DFT results

RbMgTlF4 (I4mm), on the lattice of KMgTlF4 by DFT (PBEsol) (remark: without LO-TO splitting) -> maximum zone-center phonon frequency (no LO-TO splitting) 456 cm^-1
Cu4Ag4Ge (I4/mmm) by MS-B86bl -> V/N 14.6 Å³/atom
ordered Hg0.25Mg0.75Se0.75Te0.25 (P3m1) by PET-OMat-S (machine-learned potential) (remark: without LO-TO splitting) -> maximum zone-center phonon frequency (no LO-TO splitting) 277 cm^-1
ScIrSn (F-43m) by DFT (PBEsol) -> DOS within ~0.2 eV of E_F 1.147 states/eV per atom, mean carrier speed at the Fermi energy 3.209 10⁵ m/s, Voigt–Reuss–Hill shear modulus 38.31 GPa, E_VRH 104.5 GPa, stiffness matrix element C11 191.5 GPa, stiffness matrix element C12 96.77 GPa